DFT results

| Compound | Symmetry | Functional | Result |
|---|---|---|---|
| NdO3V | P-1 | r2SCAN+U | electron mass (at 28° from b) 9.7 m_e; electron mass (at 12° from the normal to the bc plane) 11 m_e; electron mass (at 11° from [011]) 27 m_e |
| BiRb | P21/c | r2SCAN+rVV10 | electron mass (along b) 0.38 m_e; electron mass (at 7° from c) 1.2 m_e; electron mass (at 7° from the normal to the bc plane) 2.0 m_e |
| In2Na2S6Zr | C2/m | DFT-r2SCAN | electron mass (along a) 0.36 m_e; electron mass (along b) 0.50 m_e |
| Rb3NiH5 | P4/mbm | DFT-r2SCAN | electron mass (in the ab plane) 1.5 m_e; electron mass (along c) 0.97 m_e |
| FNTl | P21/c | r2SCAN+rVV10 | electron mass (along b) 1.1 m_e; electron mass (at 23° from the normal to the ab plane) 1.2 m_e; electron mass (at 10° from [10−1]) 3.5 m_e |
| RbGdBeSe3 | Cmcm | r2SCAN+rVV10 | electron mass (along a) 0.57 m_e; electron mass (along b) 1.2 m_e; electron mass (along c) 1.4 m_e |
| PaSe6Tl8 | R-3 | r2SCAN+rVV10 | electron mass (in the ab plane) 0.37 m_e; electron mass (along c) 0.54 m_e |
| BMgO5V2 | Pbam | r2SCAN+U | electron mass (along c) 2.2 m_e; electron mass (along a) 13 m_e |
| F7Rb2W | Pmn21 | r2SCAN+U | electron mass (along a) 46 m_e |
| As2CrLaO8 | P-3m1 | r2SCAN+U | electron mass (in the ab plane) 2.2 m_e |
| AsLiO6Pu | P-1 | DFT-r2SCAN | electron mass (at 3° from b) 7.3 m_e; electron mass (at 10° from [10−1]) 48 m_e |
| As4CdMgSi2 | I-4 | DFT-r2SCAN | electron mass (in the ab plane) 0.27 m_e; electron mass (along c) 0.48 m_e |
| Co3Li4MnO8 | P-1 | r2SCAN+U | electron mass (at 2° from [1−10]) 1.3 m_e; electron mass (at 29° from a) 3.4 m_e; electron mass (at 6° from the normal to the ab plane) 14 m_e |
| NaTlIBr | R3m | r2SCAN+rVV10 | electron mass (in the ab plane) 0.74 m_e; electron mass (along c) 0.62 m_e |
| C8H21NO4S | P-1 | r2SCAN+rVV10 | electron mass (at 11° from [10−1]) 1.1 m_e; electron mass (at 4° from b) 1.3 m_e; electron mass (at 8° from [1−11]) 1.7 m_e |
| O12P3Sr2V | C2/c | DFT-r2SCAN | electron mass (along c) 1.2 m_e |
| Na8GeSi6O18 | R-3m | DFT-r2SCAN | electron mass (in the ab plane) 0.48 m_e; electron mass (along c) 0.52 m_e |
| CoDy3GaS7 | P63 | DFT-r2SCAN | electron mass (in the ab plane) 23 m_e; electron mass (along c) 3.0 m_e |
| C12H5Cl5 | P-1 | r2SCAN+rVV10 | electron mass (at 5° from [1−1−1]) 1.1 m_e; electron mass (at 23° from a) 4.6 m_e; electron mass (at 26° from b) 19 m_e |
| AuCs2S4V | Fddd | r2SCAN+rVV10 | electron mass (along c) 3.2 m_e; electron mass (along a) 4.2 m_e; electron mass (along b) 4.6 m_e |
| Cs2FeO4 | Pnma | r2SCAN+U | electron mass (along b) 3.3 m_e; electron mass (along a) 11 m_e; electron mass (along c) 14 m_e |
| Co5Sb5Ta4 | I-4 | DFT-r2SCAN | electron mass (in the ab plane) 1.7 m_e; electron mass (along c) 1.6 m_e |
| C30H36Cl4Mn2N6 | P-1 | r2SCAN+rVV10 | electron mass (at 3° from [1−10]) 5.9 m_e |
| F6GeHg3S2 | P-3m1 | r2SCAN+rVV10 | electron mass (in the ab plane) 0.56 m_e; electron mass (along c) 0.89 m_e |